DFT results

LAK on r²SCAN geometries gives an In atom (with a share of the trapped electrons; neighbours O at 2.13, 2.19, 2.21 and 2.29 Å; nearest metal In at 2.81 Å; 1.84 Å from the defect) at an O vacancy (charge 0; the missing O was bonded to 2 In and 1 Ga; nearest metals In at 1.7 Å, In at 1.8 Å, Ga at 2.2 Å, Ga at 2.9 Å and In at 3.4 Å) in InGaZnO4 (amorphous, low density, 5.24 g/cm³) (remark: such values missed their lab check, which had only other elements; a learned potential made the glass; the sign means little, as η is near 1) a quadrupole coupling C_Q of ¹¹⁵In of -302 MHz and a field-gradient asymmetry η of 0.98.
HSE predicts that an O vacancy near the amorphous Al2O3/β-Ga2O3(-201) interface (at a depth of 3.4 Å in amorphous Al2O3 from interface 2, 3-fold coordinated by Al) (remark: one site in one model; one charge is only metastable; a nearby site is lower; a lower state of another sort isn't counted; a lower structure may be missing; this method missed its lab check) has a transition level above valence band of β-Ga2O3 (+2/+1) of 4.71 eV, a transition level below conduction band of β-Ga2O3 (+2/+1) of -0.51 eV, a transition level above valence band of amorphous Al2O3 (+2/+1) of 3.99 eV, a transition level below conduction band of amorphous Al2O3 (+2/+1) of 1.45 eV, a transition level above valence band of β-Ga2O3 (+2/0) of 4.23 eV and a transition level below conduction band of β-Ga2O3 (+2/0) of -0.04 eV.
r²SCAN gives the point defect Ar_{i} in B-Ta2O5 (remark: the guest may have taken a host atom's site) a distance from the Ar atom to its nearest neighbour, O (charge +3) of 2.52 Å.
r²SCAN+rVV10 predicts that the hydroxylated monoclinic ZrO2(-111) surface bearing 4.5 bridging OH/nm², after 3.0 OH/nm² were substituted by Br (simulation cell with a 1.33 nm² cross-section parallel to the surface) has a number of broken back bonds in the cell of 0.0.
HSE predicts that interstitial hydrogen close to the interface of SiO2 with the (1-100) face of 4H-SiC (2.0 Å into the 4H-SiC from interface 1, bonded to 1 C + 1 Si at charge +1, bonded to 1 C at charge -1) (remark: one site in one model; shallow levels aren't counted) has a stable charge with the Fermi level at the VBM of 4H-SiC of 1 e and a stable charge with the Fermi level at the CBM of 4H-SiC of -1 e.
PBEsol (partly with r²SCAN force constants) + T-matrix and Boltzmann transport gives the point defect Sb_{B} in zinc blende BP (q = +2, defect density 1×10²⁰ cm⁻³, without phonon-carrier scattering) (remark: the same calculation in r2SCAN missed its lab check on dopants that give free carriers; from a small supercell, whose images affect the defect strongly) a lattice thermal conductivity at 300 K (with only the defect's mass change) of 138 W/(m K) and a lattice thermal conductivity at 300 K (with only the defect's force-constant change) of 274 W/(m K).
RPBE//r²SCAN+rVV10 predicts that the reaction I(g) → I(surface) on initially bare Cu(100), after adsorbing 3.9 I per nm² (1.01 nm² cell) (remark: r2SCAN+rVV10 missed its lab check) has a mean reaction energy (from zero up to this coverage) of -2.41 eV.
r²SCAN-D4//ωB97X-D3(BJ) predicts that Ti(CH3)Cl3 + SiH2 → Ti(SiH2CH3)Cl3 (insertion, gas phase) (remark: the same calculation in ωB97M-V missed its lab check on activation energies) has an activation enthalpy at 298 K (from separated reactants, singlet path) of -8.9 kJ/mol.
r²SCAN+rVV10 gives the reaction Hf(OtBu)4 → C16H35HfO4* + H* (by C-H scission; Hf(OtBu)4 = tetrakis(tert-butoxo)hafnium) at a full inhibitor layer of bis(dimethylamino)dimethylsilane (bound by SiMe2(NMe2)2 → SiC6H17N2* + ½ H2; 1.9 per nm²), less one molecule per cell, on pristine Ru(0001) (cell footprint 1.57 nm²) a Bader charge of the reacting Ru atom at the transition state of 0.07 e, a Bader charge of the reacting C atom at the transition state of -0.17 e and a Bader charge of the reacting H atom at the transition state of -0.05 e.
r²SCAN predicts that Cl-doped Σ5 (210)[001] symmetric tilt grain boundary of bcc Mo (lowest-energy site, one solute atom per 0.89 nm²) has a shortest Cl-Mo distance from the solute of 2.43 Å, a Bader charge of the Cl solute of -0.88 e and a Voronoi volume of the Cl solute of 15.7 Å³.
rev-vdW-DF2 gives MoCl3 adsorbed on Si-terminated tetragonal MoSi2(112) (remark: this method missed its lab check on binding energies; some starts fell apart, so it may be short-lived) a harmonic free energy of adsorption at 10 Pa (200 °C) of -3.42 eV, a harmonic free energy of adsorption at 10 Pa (300 °C) of -3.13 eV and a harmonic free energy of adsorption at 10 Pa (400 °C) of -2.85 eV.
transition-state theory on r²SCAN+rVV10 predicts that the reaction O-[C4H12NSi]* + HfCl4 → O-HfCl3* + [C4H12NSi]Cl at a full inhibitor layer of bis(dimethylamino)dimethylsilane (bound by SiMe2(NMe2)2 + H* → SiC4H12N* + C2H7N; 2.1 per nm²), less one molecule per cell, on a-SiO2 with a surface OH coverage of 4.1 per nm² (surface cell area 1.45 nm², p = 10 Pa) (remark: not checked against measurements; one patch of a glass that a learned potential made; the reference layer relaxed to a lower form; the slab has a lower form; with estimated vibrations) has a log10 of the prefactor of the reaction from the adsorbed state in s⁻¹ (250 °C) of 13.1 and a log10 of the rate constant of the reaction from the adsorbed state in s⁻¹ (250 °C) of -5.0.
HSE gives the point defect Co_{i} in c-BAs (chemical potentials referenced to the elemental phases) (remark: a lower state may be missing; a hybrid suits this metal reservoir poorly; not checked against measurements) a formation energy with Fermi level in mid gap of 2.70 eV, a most stable charge with Fermi level in mid gap of 1 e, a formation energy with Fermi level at valence band top (charge +1) of 1.79 eV and a formation energy with Fermi level at valence band top (charge 0) of 2.99 eV.
rev-vdW-DF2 gives SiHBr2 on the Si-terminated (111) surface of C54-phase TiSi2 a net Bader charge on the adsorbate of -0.45 e, a work function change on adsorption (one adsorbate per 1.36 nm²) of 0.44 eV and a highest harmonic wavenumber of the adsorbate of 2086 cm-1.
optB88-vdW//r²SCAN+rVV10 predicts that the reaction [C4H9O3P]H* + Hf(NMe2)4 → [C4H9O3P]Hf(NMe2)3* + HNMe2 (Hf(NMe2)4 = tetrakis(dimethylamido)hafnium) at a full inhibitor layer of butylphosphonic acid (bound by BuPO3H2 → PC4H10O3* + ½ H2; 5.6 per nm²) on TiN(100) (clean surface) (cell footprint 1.78 nm²) (remark: not checked against measurements; from a constrained structure, not a true saddle; its electronic state is in doubt) has an activation barrier (from the adsorbed state) of 6.95 eV.
optB88-vdW//rev-vdW-DF2 predicts that the elementary step CH3NC(CH3)O* + O* → CH3C(O)NCH2* + OH* on Rh(111) (remark: the same calculation in rev-vdW-DF2 missed its lab check) has an activation barrier from the separately adsorbed reactants of 1.50 eV.
optB88-vdW//rev-vdW-DF2 gives the decomposition of surface-bound CH3CH(CH3)O to surface-bound CH3C(CH3)O and hydrogen adatom on Ir(111) (remark: the same calculation in rev-vdW-DF2 missed its lab check) an activation barrier from the adsorbed reactant of 0.28 eV.
r²SCAN+rVV10 gives HCOOH adsorbed on bare α-Al2O3(0001) (coverage 0.73 per nm², intact) (remark: at best metastable, as a reacted form is lower in r2SCAN+rVV10) a net Bader charge on the adsorbate of 0.00 e and a vacuum level shift on adsorption of -0.75 eV.
r²SCAN predicts that an O atom (bonded to 2 In and 2 Ga; 3.30 Å from the defect) at an O vacancy (charge 0; the missing O was bonded to 1 In, 1 Ga and 1 Zn; nearest metals Ga at 1.4 Å, Zn at 2.0 Å, In at 2.0 Å, In at 3.3 Å and Zn at 3.4 Å) in amorphous In-Ga-Zn-O (In:Ga:Zn = 2:3:1) (remark: such values missed their lab check; a learned potential made the glass) has a quadrupole coupling C_Q of ¹⁷O of 1.94 MHz and a field-gradient asymmetry η of 0.46.
r²SCAN on r²SCAN+rVV10 geometries predicts that an F atom (bonded to Mo; one of 5 alike) of intact adsorbed MoF6 on amorphous HfO2 surface at a coverage of 6.7 OH per nm² (surface coverage 0.84 nm⁻²) (remark: one small patch, and a learned potential made the glass; partly dissociated, with a bond stretched by over 18%; a bond of the surface opens) has a Bader charge of F (ground state) of -0.61 e, a Bader charge of F (with the core hole, counting its charge) of 0.04 e, an adsorbate's gain of Bader electrons with the core hole (which overstates the charge transfer) of 0.23 and a range of the initial-state F 1s shifts over the like atoms (highest less lowest) of 0.61 eV.
r²SCAN+rVV10 gives Pbcn-HfO2 containing 3.12 at.% Ta (cation basis) and 1.56 at.% N (anion basis) (zero stress, one Hf31TaO63N special quasirandom structure (SQS)) (remark: not checked against measurements) an energy relative to the polar Pca21 phase of 60.3 meV per formula unit.
PBE0-D3(BJ)//ωB97X-D3(BJ) gives gaseous WH2F4 (name: tetrafluorodihydridotungsten) (remark: not checked against measurements) a vertical ionization energy of 11.78 eV, an adiabatic ionization energy (the cation is rearranged) of 8.78 eV, a vertical electron affinity of 1.99 eV, an adiabatic electron affinity of 2.47 eV and an anion vertical detachment energy of 3.09 eV.
r²SCAN predicts that Pd substituting for Os at the I2 intrinsic stacking fault on (0001) in Os [P63/mmc, No. 194] (remark: this method missed its lab check; the reference site may not be converged) has a change in the fault energy per 1% of sites (estimated for a dilute random solution) of -26.1 mJ/m².
DLPNO-CCSD(T)/CBS//B3LYP-D4 plus ωB97M-V/SMD solvation predicts that the acid hydrolysis of the Si–C bond in Si(OH)2F-CH2SiH3 (a cluster model of SiC or SiCO) by H3O⁺ in aqueous solution (adduct-free direct pathway, 1 M etchant, 3 added explicit waters) (remark: this method missed its lab check; the change with temperature is unreliable; probably too high, as the hydronium must stay beside the bond) has a log10 of the Eyring rate per bond in s⁻¹ (80 °C, 1 mol/L of etchant) of -15.1 and a log10 of the Eyring rate per bond in s⁻¹ (160 °C, 1 mol/L of etchant) of -11.8.